At the HISS level, Cu2PSe4 (I-42m) shows a computed electronic band gap of 0.00 eV.
According to hybrid DFT (HSE06), Sc2Ni2Si (C2/c) has a computed electronic band gap of 0.00 eV.
According to hybrid DFT (HSE06), Nb3Mo2CrC2N4 (Cm) has a computed electronic band gap of 0.00 eV.
According to HISS, Na5InO4 (Pmmn) has a computed electronic band gap of 4.12 eV.
At the hybrid DFT (HSE06) level, an InAuNiSn(0 1 0) slab (C2/m) (10.3 Å thick) shows a computed electronic band gap of 0.00 eV.
According to hybrid DFT (HSE06), a Mg6AuZn(1 0 0) slab (I4/mmm) (9.1 Å thick) has a computed electronic band gap of 0.00 eV.
According to HSE06@PBE, a MgZn2S3(1 0 0) slab (I-4m2) (7.7 Å thick) has a computed electronic band gap of 3.86 eV.
At the hybrid DFT (HSE06) level, the (010) surface of Ba2TiS3Se (Immm) (4.9 Å film) shows a computed electronic band gap of 2.10 eV.